W(CO)6 adsorbed on monolayer MoS2 (freestanding), adsorbed without dissociation, 0.72/nm² / rev-vdW-DF2//r2SCAN+rVV10 (remark: not checked against measurements) / electronic adsorption energy ΔE_ads, exothermic negative -0.33 eV
gas-phase reaction BH2(NEt2) → BH2 + NEt2 / a collision-limit estimate on r2SCAN-D4//PBE0-D3(BJ) (remark: not checked against measurements) / log10 of the upper limit to the high-pressure-limit rate constant (s⁻¹) at 200 °C -37.6 / log10 of the upper limit to the high-pressure-limit rate constant (s⁻¹) at 300 °C -27.7 / log10 of the upper limit to the high-pressure-limit rate constant (s⁻¹) at 400 °C -20.7
2H-molybdenum diselenide, oxygen-on-selenium substitution (OSe) / r2SCAN+rVV10 / Bader charge on O for defect charge state q = 0 -1.08 e
post-reaction complex of the ligand exchange ReCl5 + AlH3 → ReHCl4 + AlH2Cl in the gas phase, S = 1 / ωB97X-D3(BJ) / scissile Re–Cl bond distance 4.14 angstrom / Mayer bond index of the Re-Cl bond that the reaction cleaves 0.00 / scissile Al–H bond distance 2.77 angstrom / Mayer bond index of the Al-H bond that the reaction cleaves 0.00 / r_Re–H (bond formed during the reaction) 1.63 angstrom / MBO of the Re–H bond that forms in the reaction 0.89
the aqueous cleavage of the Ge-Si bond of Ge(SiH3)(OH)2-SiH3 (a cluster model of SiGe) by F⁻, 3 further explicit waters, etchant at 1 mol/L, an alternative to the lowest path found, direct path with no adduct / LC-ωPBE-D3(BJ)/SMD//B3LYP-D4 (remark: this method missed its lab check; ωB97M-V's barriers for Ge and SiGe are far above those from measured etch rates) / free energy of activation ΔG_act (25 °C, max. rise from reactants or any prior minimum) 140.6 kJ/mol
Sn solute at the Σ3 (112)[1-10] STGB in fcc Rh, 0.71 nm² per solute atom / r²SCAN (remark: not checked against measurements) / free-surface segregation energy, ΔE_seg^FS, relative to substitutional solute in bulk Rh, with the solute where cleavage leaves it (negative = segregation favored) -0.93 eV
α-Si3N4 (P31c), interstitial Mn, with the pure elements as reservoirs / HSE06 (remark: a lower state may be missing; a hybrid suits this metal reservoir poorly; not checked against measurements) / defect formation energy at mid-gap 2.15 eV / lowest-formation-energy charge state at midgap 2 e / defect formation energy of the +2 charge state for E_F at the valence band edge -3.98 eV / defect formation energy of the +1 charge state for E_F at the valence band edge -0.59 eV / defect formation energy of the 0 charge state for E_F at the valence band edge 4.15 eV / defect formation energy of the -1 charge state for E_F at the valence band edge 9.29 eV
surface dissociation step CO2* + * → CO* + O* on Co/Si-terminated CoSi2(110) / harmonic transition-state theory on RPBE//rev-vdW-DF2 (remark: the reactant is unbound in this method, so this means little) / log₁₀ of the forward rate constant k_f (s⁻¹) at 200 °C 12.1 / log₁₀ of the forward rate constant k_f (s⁻¹) at 300 °C 12.4 / log₁₀ of the forward rate constant k_f (s⁻¹) at 400 °C 12.7
Si (Fd-3m), recoiling Si atom, bonded to 4 Si, 144-atom cell at 0 K, kicked along [0.77 -1 0.16], 43° from pointing at a bonded neighbour, on a line that passes 0.7 Å from the Si atom 3.8 Å ahead, one trajectory after a recoil of 14.3 eV / r2SCAN molecular dynamics (remark: from the last frame, without relaxing) / number of surviving Si vacancies 1 / final N_int + N_off-site + N_antisite 1 / number of replacement atoms (excluding antisites) 1 / final displacement of the primary knock-on atom 4.7 angstrom
HfZrO4 (P21), S on O's site, an ordered alloy, on the 2a site with 2 Zr + 1 Hf + 1 O neighbours at a mean 2.21 Å / r2SCAN with HSE06 band edges (remark: such peaks were too low in GaN) / luminescence band maximum for radiative capture of an electron by the defect with charge +2 0.96 eV
GaAs (gallium(III) arsenide) (F-43m), under [111] uniaxial compressive stress / HSE06 on r2SCAN geometries (remark: not checked against measurements; in r2SCAN an instability sets in before the peak) / estimated ideal compressive strength σ_c (stress at the r2SCAN peak strain) 25.4 GPa
(100) surface of Si0.5Ge0.5 in the 2×1 reconstruction with one H at each end of every dimer, etch step (*Ge)2(*GeH)Si(OH) + H2O(g) → (*Ge)2Si(OH)2 + *GeH2 (H2O breaking the Si-Ge dimer bond), at the silicon atom that originally has one 1.66 Å Si-O bond and 2.39, 2.39 and 2.46 Å Si-Ge bonds, losing the 2.46 Å bond, 1.22 nm² per cell / RPBE//r2SCAN+rVV10 (remark: not checked against measurements; one random arrangement of the alloy) / energy of adsorption before reaction (negative = favourable) -0.17 eV / E(product) − E(separated reactants) -0.31 eV / reaction energy from separated reactants to product at the most favorable site found -0.36 eV
amorphous In-Ga-Zn oxide (In:Ga:Zn = 3:1:2), O atom (neighbours Ga at 1.87 Å (which has 3 O), In at 2.06 Å (5 O), In at 2.15 Å (6 O); 3.54 Å from the defect) at an O vacancy holding one H (charge -1; as H on metal; the missing O was bonded to 2 In, 1 Ga and 1 Zn; nearest metals Ga at 1.9 Å, Zn at 1.9 Å, In at 2.1 Å, In at 2.3 Å and In at 3.7 Å) / r2SCAN ΔSCF (remark: not checked against measurements; a learned potential made the glass; metals trap two of the electrons, and in HSE06 such forms are almost never as stable as charge +1; without the cell's charged background, about 0.2 eV higher per unit of positive charge) / O 1s binding energy relative to the average for oxygen in the defect-free film -0.16 eV
N on O's site in amorphous Ga-Zn oxide (Ga:Zn = 1:1), at an O site originally bonded to Ga at 1.83 Å, Ga at 1.88 Å, Zn at 1.99 Å, Fermi level at the conduction band minimum, against ½N2 and ½O2 / HSE06 (remark: a learned potential made the glass; not checked against measurements, and a related check on crystals missed; a single hole may be bound too weakly; one site in one model) / E_f (q = 0) 4.33 eV
clean Ru(0001) surface, Cl atom (in Cl3Si; bonded to Si) of reacted SiCl4 (split into Cl3Si (on Ru) and Cl (on Ru)), surface coverage 0.99 nm⁻² / RPBE ΔSCF on r2SCAN+rVV10 geometries (remark: not checked against measurements; other products may be lower) / Cl 2p3/2 XPS chemical shift referenced to Cl bonded to Si in the free SiCl4 molecule after addition of the adsorbate-free surface's work function -2.66 eV
gas-phase reaction HfCl4 + SiH3OH → Hf(OSiH3)Cl3 + HCl, second reactant: a molecular model of a lone silanol, in its smallest model; surface modeled: silica / transition-state theory with Eckart tunneling on CCSD(T)//ωB97X-D3(BJ) (remark: not checked against measurements; its basis overbinds saddles with such heavy atoms, so the barrier is probably too low) / log10(k_∞/cm³ molecule⁻¹ s⁻¹) at 100 °C -13.5 / log10(k_∞/cm³ molecule⁻¹ s⁻¹) at 200 °C -13.6 / log10(k_∞/cm³ molecule⁻¹ s⁻¹) at 300 °C -13.7 / log10(k_∞/cm³ molecule⁻¹ s⁻¹) at 400 °C -13.8